Calculated properties

With r2SCAN, we obtain for interstitial F in monoclinic HfO2 in P21/c (net spin 1 μB at charge 0 and 0 μB at charge -1, in a metastable form at charge 0) (remark: from an extrapolated curve; such barriers missed their lab check, and real ones can be far lower) a Marcus barrier for electron capture in charge state 0 of 1.31 eV.